crystal  system  theory  remark  log10 of the rate constant from the adsorbed state in s⁻¹ at 250 °C
bare Ru(0001)  reaction RuO4 → RuO3* + O* at a full inhibitor layer of butanal (bound by butanal → C4H7O* + ½ H2; 3.8 per nm²), less one molecule per cell,, 1.57 nm² cell, gas at 10 Pa  transition-state theory on rev-vdW-DF2//r2SCAN+rVV10  not checked against measurements; from a constrained structure, not a true saddle; its electronic state is in doubt; the inhibitors move aside, over an unknown barrier; with estimated vibrations  12.9
bare W(110)  reaction [C4H11O3P]* + Ru(tmm)(CO)3 → [C4H11O3P]Ru(tmm)(CO)2* + CO (Ru(tmm)(CO)3 = tricarbonyl(trimethylenemethane)ruthenium) at a full inhibitor layer of butylphosphonic acid (bound by BuPO3H2 → PC4H10O3* + ½ H2; 5.4 per nm²), less one molecule per cell,, 1.48 nm² cell, gas at 10 Pa  transition-state theory on optB88-vdW//r2SCAN+rVV10  not checked against measurements; a structure isn't fully relaxed; from a constrained structure, not a true saddle; the reference layer relaxed to a lower form; with estimated vibrations  -25.7
amorphous SiO2 with 4.1 OH per nm²  reaction O-H* + Si(nBu)(OH)3 → O-Si(nBu)(OH)2* + H2O (Si(nBu)(OH)3 = butyltrihydroxysilane), 1.45 nm² cell, gas at 10 Pa  transition-state theory on ωB97M-V//r2SCAN+rVV10  r2SCAN+rVV10 missed its lab check on sticking probabilities; one patch of a glass that a learned potential made; the slab has a lower form; with estimated vibrations  0.4
amorphous Al2O3 with 7.2 OH/nm²  reaction Mo(C6H6)2 → Mo(C6H6)* + C6H6 at a full inhibitor layer of aniline (bound by aniline + OH* → C6H6N* + H2O; 4.5 per nm²), 1.11 nm² cell, gas at 10 Pa  transition-state theory on HSE06-D3(BJ)//r2SCAN+rVV10  not checked against measurements; a structure isn't fully relaxed; a surface atom is drawn up, over an unknown barrier; from a constrained structure, not a true saddle; one patch of a glass that a learned potential made; the slab has a lower form; with estimated vibrations  -81.7
amorphous HfO2 with 6.7 OH/nm²  reaction Hf(NEtMe)4 → HfC12H32N4(H)* (in which the surface's O-H bond parts, with what it took from the surface in brackets; Hf(NEtMe)4 = tetrakis(ethylmethylamido)hafnium) at a full inhibitor layer of (dimethylamino)trimethylsilane (bound by SiMe3(NMe2) + H* → SiC3H9* + C2H7N; 2.5 per nm²), less one molecule per cell,, 1.19 nm² cell, gas at 10 Pa  transition-state theory on optB88-vdW//r2SCAN+rVV10  not checked against measurements; crowded by its periodic images; one patch of a glass that a learned potential made; with estimated vibrations  2.5
a-Si3N4 surface bearing 4.3 NH2 groups and 4.3 NH groups per nm²  reaction NH2* + benzaldehyde → N=C7H6* + H2O, 1.16 nm² cell, gas at 10 Pa  transition-state theory on ωB97M-V//r2SCAN+rVV10  r2SCAN+rVV10 missed its lab check on sticking probabilities; its edge-sharing tetrahedra may be unusually reactive; one patch of a glass that a learned potential made; the saddle may be that of another motion; the slab has a lower form; with estimated vibrations  -6.5
clean TiN(100)  reaction [C6H13S]* + Ru(EtCp)2 → EtCp* + [C6H13S]Ru(EtCp) (Ru(EtCp)2 = bis(ethylcyclopentadienyl)ruthenium) at a full inhibitor layer of hexanethiol (bound by HexSH → C6H13S* + ½ H2; 5.6 per nm²), 1.78 nm² cell, gas at 10 Pa  transition-state theory on rev-vdW-DF2//r2SCAN+rVV10  not checked against measurements; a surface atom is drawn up, over an unknown barrier; from a constrained structure, not a true saddle; its electronic state is in doubt; with estimated vibrations  -91.3
H-capped silicon (100)-(2×1) surface, one H on each atom of the dimers  reaction SnCl4 → SnCl3* + Cl* (opening one of the surface's Si-Si bonds), 1.18 nm² cell, gas at 10 Pa  transition-state theory on HSE06-D3(BJ)//r2SCAN+rVV10  r2SCAN+rVV10 missed its lab check on sticking probabilities; other bonds change too; with estimated vibrations  0.1